[r2SCAN meta-GGA] Ca₃BN₃ (P4/mmm): mass density = 2.82 g cm⁻³, formation energy ΔEcp relative to the most competing phases = -53 meV atom⁻¹, crystal binding energy relative to isolated atoms = 5.10 eV atom⁻¹
[r2SCAN meta-GGA] YNi₄In intermetallic (F4̄3m): total magnetic moment per atom = 0.00 μB per atom
[r2SCAN+rVV10] BaSbO2I (Cmcm): total magnetic moment per atom = 0.00 μB per atom
[r2SCAN meta-GGA] UIn₅ intermetallic (Cmmm): formation energy = -0.12 eV atom⁻¹